HfZrO4 (hafnium zirconate) [Pc], Al-W pair (Al_Hf–W_Hf), polar orthorhombic phase, Hf and Zr in alternate (001) planes, charge -1, spin 1, about C1 symmetry, nucleus: Zr with 7 O at 2.09 to 2.29 Å, 3.38 Å from the atom with the most spin by DD-PBE0 on HSE06 geometries (remark: not checked against measurements) -> quadrupolar coupling constant of ⁹¹Zr 30.8 MHz
monoclinic zirconium(IV) oxide, Ge-O pair (Ge_Zr–O_i), charge +1, spin 1/2, about C1 symmetry, nucleus: Zr with 8 O at 2.05 to 2.84 Å, 2.84 Å from the atom with the most spin by r²SCAN on HSE06 geometries -> quadrupolar coupling constant of ⁹¹Zr -60.4 MHz, atomic spin population (Voronoi partitioning) -0.004 electrons